DFT results

* BN [F-43m], C on B's site next to O on N's site, charge +1, spin 1/2, about C3v symmetry, nucleus: B with 4 N at 1.56 Å, 4.84 Å from the atom with the most spin, mean of 3 alike: hybrid DFT (HSE06) nuclear quadrupole coupling constant of ¹¹B -0.09 MHz, Voronoi atomic spin population ρ 0.002 electrons, p-orbital spin population in the atom's PAW sphere 0.001 electrons